Simulation summary

formula & space group & case & theory & remark & lowest optical phonon at the zone centre (negative if imaginary) [cm⁻¹] \\
\hline
YSc2InN4 & P4/mmm & -1% biaxial strain in the (001) plane & SOGGA & doubtful & -149.8 \\